First-principles data

cubic BN (boron nitride) (No. 216), Be_B-V_N, in its lowest form at each charge / r²SCAN (remark: not checked against measurements) / lowest principal value of the elastic dipole (positive if it expands the crystal) (charge +2, Fermi level at the valence band top) 7.3 eV / middle principal value of the elastic dipole (positive if it expands the crystal) (charge +2, Fermi level at the valence band top) 18.7 eV / highest principal value of the elastic dipole (positive if it expands the crystal) (charge +2, Fermi level at the valence band top) 18.7 eV
beta-gallium oxide, C_O-Zn_Ga, in its lowest form at each charge / DD-r2SCAN (remark: the pair may not be bound; not checked against measurements) / relaxation volume (charge -1, Fermi level at the valence band top) 8.9 Å³ / relaxation volume (charge -1, Fermi level at the conduction band bottom) 1.7 Å³ / slope of the formation energy with tensile biaxial strain in the (001) plane (charge -1, Fermi level at the valence band top) -333 meV/% / slope of the formation energy with tensile strain under uniaxial stress along [100] (charge -1, Fermi level at the valence band top) -121 meV/%